{"formula": "atomic Si adsorbed on Si-terminated Mo3Si(110) precovered with 14.8 Si per nm²", "case": "cell cross-section 1.35 nm^2", "xc": "rev-vdW-DF2", "remark": "the layer has a lower arrangement that the search missed", "shortest bond between an Si atom of the adsorbate and an Si atom of the surface [Å]": 2.41}